Simulation summary

| crystal | system | functional | remark | result |
|---|---|---|---|---|
| amorphous SiO2 terminated by -OSi(CH₃)₃ at 2.1 nm⁻² and -OH at 2.1 nm⁻² | etch step (*O)3Si(OSi(CH3)3) + HF(g) + H2O(g) → (*O)3SiF + H2O(g) + Si(CH3)3(OH)(g) (HF replacing OSi(CH3)3, with H2O as the proton's relay), initial coordination shell of the reacting Si: 4 O at 1.59, 1.61, 1.65 and 1.65 Å, scissile bond 1.59 Å, supercell area 1.45 nm² | r2SCAN+rVV10 | one patch of a glass that a learned potential made; one site of one small amorphous model | highest occupied level of the slab (before the step, relative to vacuum) -7.00 eV; lowest unoccupied level of the slab (before the step, relative to vacuum) -1.40 eV |
| β-Si3N4(0001) with surface Si-H and NH densities of 6.0 and 6.0 nm⁻² | etch step (*N)2(*NH)SiH + HF(g) → (*N)2(*NH)SiF + H2(g) (HF replacing H), lateral cell size: 1.50 nm² | r2SCAN+rVV10 | - | highest occupied level of the slab (before the step, relative to vacuum) -5.15 eV; lowest unoccupied level of the slab (before the step, relative to vacuum) -0.64 eV; change in the cell's outward dipole (at the transition state, from the surface before the step) -0.19 e Å |
| Ge(111), with one H on each top Ge atom | etch step (*Ge)GeH(OH)2 + H2O(g) → *GeH + GeH(OH)3(g) (H2O breaking the last Ge-Ge back bond), 1.25 nm² cell | r2SCAN+rVV10 | its k-points omit Γ, so the gap may be too wide | highest occupied level of the slab (before the step, relative to vacuum) -4.74 eV; lowest unoccupied level of the slab (before the step, relative to vacuum) -3.25 eV; highest occupied level of the slab (after the step, with any gaseous product gone, relative to vacuum) -4.69 eV |
| H/Si(001)-(2×1) surface | reaction Ga(CH3)3(g) + H* → Ga(CH3)2* + CH4(g) (exchange with a surface group; the two bonds swap partners) at a surface Ge atom next to Ge, computational cell spanning 2.36 nm^2 | r2SCAN+rVV10 | its k-points omit Γ, so the gap may be too wide | highest occupied level of the slab (before the step, relative to vacuum) -5.38 eV; lowest unoccupied level of the slab (before the step, relative to vacuum) -3.39 eV; highest occupied level of the slab (after the step, with any gaseous product gone, relative to vacuum) -5.20 eV |
| F-Si(110) surface with each top Si atom singly terminated | etch step (*Si)SiF3 + H2O(g) → *SiH + SiF3(OH)(g) (H2O breaking the last Si-Si back bond; once the site has reacted with 2 F2), lateral cell size: 1.25 nm² | r2SCAN+rVV10 | its k-points omit Γ, so the gap may be too wide | highest occupied level of the slab (before the step, relative to vacuum) -7.05 eV; lowest unoccupied level of the slab (before the step, relative to vacuum) -5.03 eV |